Computed values

Q: What does rev-vdW-DF2//r²SCAN+rVV10 give for MoCl5 adsorbed on a full inhibitor layer of 1,2,4-triazole (bound by triazole → C2H2N3* + ½ H2; 5.6 per nm²), less one molecule per cell, on bare TiN(100) surface (1.78 nm² cell) (remark: not checked against measurements)?
A: The ΔE_ads for the molecularly adsorbed state (negative = stable) is -1.34 eV.

Task: estimate the rev-vdW-DF2 result for an ordered monolayer of the carboxylic acid C13H23F3O2 (R-COOH → RCOO* + H*, R = 12,12,12-trifluorododecyl, H* on a surface anion) on bare monoclinic HfO2(-111) (4.58 molecules per nm², 2 per cell).
Answer: n(gauche) for the tail bonds 0 per cell, average number of bonds formed with the substrate 1.5 per molecule and average adsorbate–substrate bond length d(O–Hf) 2.15 Å

Q: What does HSE06 on r²SCAN geometries give for a Ga atom (bonded to 4 O; 2.97 Å from the defect) at interstitial H (charge -1; as a hydroxyl; nearest metals In at 2.5 Å, In at 2.6 Å, In at 2.8 Å, Zn at 2.8 Å and Ga at 3.0 Å) in non-crystalline In–Ga–Zn oxide with [In]:[Ga]:[Zn] = 1:1:2 (remark: such values missed their lab check; a learned potential made the glass; metals trap two of the electrons, and in HSE06 such forms are almost never as stable as charge +1; includes a lasting rearrangement of the glass)?
A: The ⁷¹Ga NMR quadrupolar coupling parameter C_Q is -8.9 MHz.

Q: What does r²SCAN+rVV10 give for the reaction OH(surface) + 1/2 F2(g) → F(surface) + 1/2 O2(g) + 1/2 H2(g) on silanol-terminated α-cristobalite SiO₂(101) (4.9 single silanols/nm²) with 3.7 OH/nm² replaced by F (1.63 nm² cell) (remark: not checked against measurements)?
A: The mean differential reaction energy over the range from zero to this coverage is -0.67 eV.

Task: estimate the r2SCAN result for a vacancy of Ga in InGaZnO4 (P2/m) (with its cations ordered, net spin 0 μB at charge -1 and 1 μB at charge -2, in a metastable form at charge -1) (remark: one charge is never the lowest (negative U); the same atoms are lower as another defect; a lower electronic state was found; less sure for a partly filled level; from an extrapolated curve; such barriers missed their lab check, and real ones can be far lower).
Answer: classical hole capture barrier at charge -2 from the configuration coordinate diagram 0.01 eV

Q: What does transition-state theory on rev-vdW-DF2//r²SCAN+rVV10 give for aniline adsorbed on bare Ir(111) (1.02 nm² cell, gas at 10 Pa) (remark: this method missed its lab check on desorption)?
A: The log10 of the fractional coverage of physisorbed or chemisorbed intact molecules in equilibrium with the gas at 250 °C, not counting reactions is 0.0.

Task: estimate the RPBE result for Cu3Al (Pmmn) (with the a axis shorter than b).
Answer: a 4.280 Å, b-axis lattice constant 5.2605 Å and unit cell dimension c 4.5825 Å

Task: estimate the r²SCAN on r²SCAN+rVV10 geometries result for the reaction Si-O + HF → Si-F + H-O of one molecule with one Si-O bond in BPSG with an atomic ratio B:P:Si = 3:2:14 (modeled as Si₂₈B₆P₄O₇₅) (at one 1.61 Å bond picked as typical, with the attacked Si bonded to 4 O, and the leaving O to 2 Si at an angle of 137° to the bond) (remark: the same calculation in r2SCAN+rVV10 missed its lab check on reaction energies; the glass is a bond-switching model).
Answer: reaction energy relative to the gas-phase molecule and the pristine glass (negative = exothermic) -0.03 eV

Task: estimate the LDA on r²SCAN+rVV10 geometries result for a KNbO₃(001) thin-film capacitor (polar tetragonal P4mm phase) with Rh-terminated RhAl(001) electrodes at zero bias (short circuit) (17 cation planes thick, ending in KO, CsCl-type RhAl strained to fit the film, abrupt single-domain model) (remark: the same calculation in r2SCAN+rVV10 missed its lab check; the electrode is strained by up to 5.6%; carriers spilled into the film in r2SCAN+rVV10, so barriers and fields reflect a pinned band edge, not the interface; includes any change in the interface's bonding).
Answer: change in electron Schottky barrier height on polarization reversal (P away from minus toward the electrode) 0.78 eV

Q: What does optB86b-vdW on r²SCAN geometries give for W diffusion by exchange with a vacancy in hexagonal Os (P6₃/mmc, No. 194) (on Os's site, paired with a vacancy of Os) (remark: not checked against measurements)?
A: The migration energy in the (001) plane is 3.10 eV, the Em (3D), upper bound is 3.22 eV, the peak energy of the highest impurity–vacancy exchange step, measured from the most strongly bound impurity–vacancy pair is 2.41 eV and the solute–vacancy binding energy (positive = attractive) is 0.00 eV.

Task: estimate the HSE06 result for an As dangling bond (backed by one As, one Ga and one In) with O in place of the As near the interface of Al2O3 on As-terminated In0.5Ga0.5As(001) (0.9 Å into the In0.5Ga0.5As from interface 1, the upper As-terminated (001) face of In0.5Ga0.5As against Al2O3) (remark: one site in one model).
Answer: total spin moment in charge state +1 1 μB, shortest bond length of the O atom, to As, charge state +1 1.74 Å, IAO charge of the O atom, charge state +1 -0.79 e and maximum Hirshfeld spin moment on a single atom (As), charge state +1 0.54 μB

Task: estimate the B2GP-PLYP-D3(BJ)//ωB97X-D3(BJ) result for the gas-phase dissociative ionization e⁻ + V(O)H → VO⁺ + H + 2 e⁻ (remark: not checked against measurements).
Answer: thermochemical threshold Eth(0 K) 9.61 eV

Task: estimate the PBE0-D3(BJ)//ωB97X-D3(BJ) result for CrOF₃ → CrOF₂ + F (gas phase) (remark: not checked against measurements).
Answer: BDE(0 K) 3.42 eV

Task: estimate the rev-vdW-DF2 result for the band of the symmetric C-H stretch of CH2 bonded to two C (mixed with the symmetric C-H stretch of CH2 bonded to C and Si; one mode per cell) at the reacting site after the step Si-H* + Si(nPr)Cl3 → Si-Si(nPr)Cl2* + HCl on Si(100)-(2×1), with one H on each dimer atom (1.2 nm² cell) (remark: the product may have lower forms).
Answer: d_avg of the bonds involved in the stretching mode 1.107 Å

Q: What does LAK on r²SCAN geometries give for a Ga atom (with a share of the trapped electrons; neighbours O at 1.87, 1.91 and 1.95 Å; nearest metal In at 2.63 Å; 1.64 Å from the defect) at an O vacancy holding one H (charge -1; as H on metal; the missing O was bonded to 2 In and 2 Zn; nearest metals Ga at 1.6 Å, In at 1.6 Å, Zn at 2.1 Å, Ga at 3.2 Å and Zn at 3.4 Å) in non-crystalline In–Ga–Zn oxide with [In]:[Ga]:[Zn] = 3:1:1 (remark: such values missed their lab check; a learned potential made the glass; it may ionize in a larger cell; metals trap two of the electrons, and in HSE06 such forms are almost never as stable as charge +1)?
A: The ⁷¹Ga NMR quadrupolar coupling parameter C_Q is -20.7 MHz and the EFG asymmetry parameter η is 0.54.

Q: What does ωB97M-V//ωB97X-D3(BJ) give for the gas-phase ion-pair formation e⁻ + HfCl3(NHMe) → HfCl2(NHMe)⁺ + Cl⁻ + e⁻ (remark: not checked against measurements)?
A: The thermochemical threshold Eth(0 K) is 8.64 eV.

Q: What does r²SCAN molecular dynamics give for the recoil ejection of SiF from the surface of a-Si₃N₄ with F and NH (rearranged structure) (kick along the outward normal to the group SiF as a whole, which has 3 Si-N bonds to the surface and whose Si lies 1.49 Å below the highest atom, 1.16 nm² cell at 0 K, one trajectory after a recoil of 16.52 eV) (remark: a learned potential made the glass)?
A: The kinetic energy of SiF along the surface normal at t = 6.61 fs is 14.16 eV, the kinetic energy of SiF along the surface normal at t = 13.58 fs is 9.85 eV, the kinetic energy of SiF along the surface normal at t = 22.93 fs is 6.01 eV, the kinetic energy of SiF along the surface normal at t = 33.41 fs is 4.06 eV, the kinetic energy of SiF along the surface normal at t = 46.91 fs is 2.97 eV and the kinetic energy of SiF along the surface normal at t = 63.41 fs is 2.10 eV.

Q: What does transition-state theory on r²SCAN+rVV10 with PBEsol's prefactor give for a single Cu adatom on 1 ML pseudomorphic Ti/Ta(110) (remark: not checked against measurements; the added element's arrangement is assumed)?
A: The per-path rate constant for hopping in the lowest-barrier direction at 25 °C is 3.9e+07 s⁻¹, the per-path rate constant for hopping in the lowest-barrier direction at 100 °C is 3.3e+08 s⁻¹, the per-path rate constant for hopping in the lowest-barrier direction at 250 °C is 3.8e+09 s⁻¹ and the per-path rate constant for hopping in the lowest-barrier direction at 400 °C is 1.5e+10 s⁻¹.

Task: estimate the scalar-relativistic PBE0 result for an isolated system of one neutral lithium atom and one neutral germanium atom (lowest electronic state found, classical scattering by the repulsive part of the potential, by centre-of-mass energy) (remark: not checked against measurements).
Answer: σm at 100 eV 1.67 Å², σm at 300 eV 0.852 Å², σm at 1000 eV 0.335 Å² and σm at 3000 eV 0.127 Å²

Q: What does rev-vdW-DF2 give for Rh(CH2CHCH2)2(CH2CHCH) adsorbed on Rh(211) (remark: this method missed its lab check)?
A: The energy of formation from Rh(s), CH₄(g) and H₂(g) is 6.13 eV.

Q: What does B2GP-PLYP-D3(BJ)//ωB97X-D3(BJ) give for the gas-phase dissociative ionization e⁻ + FeCl3 → FeCl2 + Cl⁺ + 2 e⁻ (remark: not checked against measurements)?
A: The thermochemical threshold Eth(0 K) is 15.04 eV.

Q: What does RPBE-D3//r²SCAN+rVV10 give for SiH(NMe2)3 adsorbed on AlN(0001), with NH2 on three in four of the top Al atoms and NH3 on the rest (coverage 1.00 per nm², intact) (remark: not checked against measurements; the slab has an unscreened polarization field)?
A: The energy of adsorption, negative when adsorption is favorable is -0.63 eV.

Q: What does r²SCAN-D4//ωB97X-D3(BJ) give for the gas-phase dissociation BCl2(NHMe) → BCl2 + NHMe (remark: not checked against measurements)?
A: The BDE(0 K) is 5.23 eV.

Q: What does CCSD(T)//ωB97X-D3(BJ) give for gaseous SiH3I (name: iodosilane)?
A: The vertical ionization energy is 9.77 eV and the adiabatic ionization potential is 9.49 eV.

Task: estimate the r²SCAN-D4//PBE0-D3(BJ) result for the gas-phase reaction [Sc(OtBu)3]2 → 2 Sc(OtBu)3 (remark: not checked against measurements).
Answer: enthalpy of dissociation at 298 K 287.0 kJ mol⁻¹

Q: What does DLPNO-CCSD(T)/CBS//B3LYP-D4 plus ωB97M-V/SMD solvation give for the wet-etch step in which aqueous OH⁻ breaks the In-P bond of the InP cluster model In(OH)₂(H₂O)-PH₂ (3 further explicit waters, etchant at 1 mol/L, an alternative to the lowest path found, hydrolysis) (remark: this method missed its lab check; the metal has fewer neighbors than in many solids, so may react far more easily than its film; the metal may hold too few waters; ωB97M-V's barriers on metals are below measured ones)?
A: The Gibbs free energy barrier at 25 °C (largest rise from the reactants or any preceding minimum) is 120.0 kJ mol⁻¹.

Task: estimate the LAK result for Zr5Rh2In4 (Pbam) (r2SCAN structure, axes c < a < b).
Answer: ballistic conductance per unit area across the (111) plane 0.330 ×10¹⁵ S/m²

Q: What does RPBE//rev-vdW-DF2 give for the reaction Al(CH3CH(CH2)CH3)3Cl* + Ni(tmeda)Cl* → Ni(CH3CH(CH2)CH3)(tmeda)Cl* + Al(CH3CH(CH2)CH3)2Cl* on Al/Ni-terminated NiAl(110) (tmeda: tetramethylethylenediamine) (remark: this method puts whole depositions too far uphill)?
A: The reaction energy with each species adsorbed separately is -0.07 eV.

Task: estimate the PBEsol result for zinc blende AlN with Sc on 41.7% of the cation sites (stress-free, one quasi-random Al28Sc20N48 cell) (remark: not checked against measurements).
Answer: relative energy with respect to the wurtzite phase 113.0 meV per formula unit

Task: estimate the ωB97M-V//ωB97X-D3(BJ) result for gaseous MoCp2Br⁻ (singlet, anion of: bromobis(cyclopentadienyl)molybdenum).
Answer: electronic energy difference (triplet minus singlet) 0.29 eV

Task: estimate the LDA result for rutile-type TiO₂ with 2 substitutional Nd on the Ti sublattice and 1 vacancy on the O sublattice per 16-formula-unit cell (lowest arrangement found, stress-free, space group P1, the ideal rutile cell's axes a ≤ b, single domain at 0 K and fixed strain) (remark: the same calculation in r2SCAN+rVV10 missed its lab check; the rutile cell is partly reconstructed; the rutile cell can't hold a distortion that may lower it; the cell is polar, so this may be a frozen ferroelectric's response; undoped rutile TiO2 comes out much too soft).
Answer: lowest eigenvalue of ε(0) 38.3, intermediate principal value of the static permittivity tensor 59.4 and maximum static dielectric eigenvalue ε_max 122

Task: estimate the optB88-vdW//rev-vdW-DF2 result for cyclo[C(CH₂CH₃)(SiI₃)CHCHCHCH]* → EtCp* + SiI₃* on Si-terminated CoSi₂(111) (remark: not checked against measurements).
Answer: reaction energy with each species adsorbed separately -1.10 eV